compound	space group	theory	remark	energy relative to the I-42m order [meV/atom]
Cu2CdSnTe4	P1, #1	DFT-LDA	doubtful: it includes the strain energy of another functional's geometry	46.56
Cu2CdGeSe4	C2, #5	GGA-PBEsol	-	11.67
ordered Mg0.25Cd0.25Hg0.5Se	Amm2, #38	TM	doubtful: it includes the strain energy of another functional's geometry	1.096
MnFe3N4	Pmm2, #25	GGA-PBEsol	-	-0.384
ZnIn2SnSb4	Pmm2	SOGGA	-	16.06
ordered Mg0.25Hg0.5Zn0.25Se	Aem2, #39	HSE	doubtful: it includes the strain energy of another functional's geometry	1.811
Li2HgBr4	Aem2, #39	r2SCAN+SOC	-	16.73
ordered CuIn0.5Al0.5Se2	C2, #5	r2SCAN0	doubtful: it includes the strain energy of another functional's geometry	-2.248
NaLi2AgI4	I-4, #82	r2SCAN+D3(BJ)-ATM	-	-1.578
ordered NaIn0.5Ga0.5Te2	Amm2, #38	PBEsol+D3(BJ)	doubtful: it includes the strain energy of another functional's geometry	5.683
Ag2Li2TiS4	C2, #5	GGA-PBEsol	-	-28.49
MgGa2SnN4	Amm2, #38	GGA-PBEsol	-	60.31
AgNaIn2Te4	Amm2, #38	HSE	doubtful: it includes the strain energy of another functional's geometry	7.744
CuGa2Te4	Aem2, #39	TM	doubtful: it includes the strain energy of another functional's geometry	5.328
Ag3BiSe4	Pc	HSE	doubtful: it includes the strain energy of another functional's geometry	67.66
Cu2ZnGeSe4	Aem2, #39	TM	doubtful: it includes the strain energy of another functional's geometry	0.528
CdHg3S4	Pc	r²SCAN	-	-0.374
BeZnPb2As4	C2, #5	r²SCAN	-	-4.708
Cu3AsS4	Pmm2	OFR2	doubtful: it includes the strain energy of another functional's geometry	70.03
ordered CuIn0.5Ga0.5Te2	Pmm2, #25	MS1	doubtful: it includes the strain energy of another functional's geometry	2.464
Cu2CdSiTe4	Ama2	B3PW91	doubtful: it includes the strain energy of another functional's geometry	26.66
NaMg2InSe4	Aem2, #39	r2SCANh	doubtful: it includes the strain energy of another functional's geometry	23.14
Zn2CrS4	Ama2, #40	PET-OMat-S (machine-learned potential)	doubtful: it includes the strain energy of another functional's geometry	115.5
MgAg2GeTe4	P1, #1	TPSS	doubtful: it includes the strain energy of another functional's geometry	-0.119